Calculated properties

DD-RSH-CAM run on 1T-HfS2 in P-3m1, Sr on Hf's site finished: nearest-neighbour distance dNN of Sr (neighbour: S), charge +2 = 2.95 Å, distance of the Sr atom from the lattice site, charge +2 = 2.17 Å, nearest-neighbour distance dNN of Sr (neighbour: S), charge 0 = 2.73 Å, distance of the Sr atom from the lattice site, charge 0 = 1.37 Å, nearest-neighbour distance dNN of Sr (neighbour: S), charge -2 = 2.78 Å, distance of the Sr atom from the lattice site, charge -2 = 0.04 Å